[r²SCAN] La3Zr2TaN6 [C2/m]: ρλ along the worst axis = 15.9 ×10⁻¹⁶ Ω m²
[r²SCAN] tetragonal HfV2H4 [No. 88]: ρλ along the worst axis = 17.9 ×10⁻¹⁶ Ω m²
[r²SCAN] ScMnPd14 [P4/mmm]: ρλ along the worst axis = 12.5 ×10⁻¹⁶ Ω m², spin polarisation of the current = 1 %
[r²SCAN] tetragonal Ca2YAl [No. 99]: ρλ along the worst axis = 33.4 ×10⁻¹⁶ Ω m²